First-principles data

## bare TiN(100) versus amorphous Si3N4 with 4.3 NH2 and 4.3 NH per nm², initial uptake of trihydrido(trimethylamine)aluminium with no inhibitor, precursor at 10 Pa
transition-state theory on rev-vdW-DF2//r²SCAN+rVV10 (no better than guessing on published processes) results
remark: this method missed its lab check on sticking probabilities; first steps on ideal surfaces, not a film's selectivity; one patch of a glass that a learned potential made; the limits are for a further step that takes 1 s or no time; the slab has a lower form; this approach missed its lab check on selectivity; uptake on TiN(100) may be too high
lower bound on log10 of the TiN(100):Si3N4 uptake-rate ratio at 350 °C: -2.3
upper limit of lg(R_TiN(100)/R_Si3N4) at T = 350 °C: 0.1